Within PBEsol, Pb₄CGe₃ in P4̄m2 (+3% biaxial strain parallel to (001)) is found to have a calculated band gap of 0.0 eV.